Computed values

Task: estimate the r²SCAN result for Ag2BeSiTe4 [I-42m].
Answer: calculated band gap 0.43 eV

Task: estimate the r²SCAN result for CrMnB3 [Cmcm].
Answer: shear modulus 178 GPa and Young's modulus 407 GPa

Task: estimate the HSE06 result for Na2AgAl3(P2S6)3 [C2, no. 5].
Answer: calculated band gap 3.15 eV

Q: What does r²SCAN+D4 give for CuPt2Te6 [P-31m, no. 162]?
A: The volume is 24.5 Å³ per atom.

Task: estimate the HSE06 result for Ho3TaO7 [C2221] (remark: 4f levels left out).
Answer: calculated least direct gap 5.35 eV and calculated band gap with spin-orbit coupling 5.02 eV

Task: estimate the r²SCAN+U result for the (02-21) face of Bi2FeGaO6 [R3, no. 146] (on: cation) (remark: with the H2O split).
Answer: adsorption energy of H2O on a metal or metalloid ion -1.43 eV and adsorption energy of H2O on a metal or metalloid ion less that of NH3 -0.30 eV

Q: What does r²SCAN give for YZn3P3 [P63/mmc]?
A: The volume is 19.3 Å³ per atom.

Task: estimate the HSE06 result for La2Be2GeO7 [P-421m].
Answer: calculated band gap 5.94 eV

Task: estimate the r²SCAN result for MgAs2O4 [P4_2/mbc, no. 135].
Answer: shear modulus 31 GPa and Young's modulus 81 GPa

Q: What does r²SCAN+rVV10 give for the (01-12) surface of MgHgO2 [R-3m]?
A: The ionization potential is 6.61 eV.

Task: estimate the a calculation of effective masses (r²SCAN on HSE06's structure, without spin-orbit coupling) result for BaPt2S3 [P41212].
Answer: density-of-states mass of the electrons 4.26 mₑ, density-of-states mass of the holes 1.10 mₑ, mean hole mass 1.18 mₑ, electrons' least distance to the next band, among the states near their edge 0.00 eV, electron mass in the lightest direction 0.72 mₑ and electron mass in the heaviest direction 1.20 mₑ

Q: What does r²SCAN+rVV10 give for the (210) face of Hg4BeSe5 [I-4, no. 82]?
A: The surface energy is 0.36 J/m².

Q: What does r²SCAN give for Ti3Al2 [R-3m, no. 166]?
A: The density is 3.98 g/cm³, the energy above competing phases is 32 meV/atom, the cohesive energy is 4.60 eV/atom and the states at Fermi level is 0.51 per eV per atom.

Task: estimate the r²SCAN result for RuTaO4 [C2/m, no. 12] (no spin).
Answer: formation energy -2.12 eV per atom

Task: estimate the the study of a defect (r²SCAN, against HSE06's band edges) result for a hydrogen interstitial defect in Na3ReN3 [P2_1/c, no. 14].
Answer: formation energy of interstitial H⁺ at the valence-band top -0.03 eV and defect's formation energy in mid-gap, under the growth that favours it 1.33 eV

Q: What does r²SCAN give for the (131) surface of Pd3Pt2Sb [Cmmm]?
A: The work function is 5.08 eV.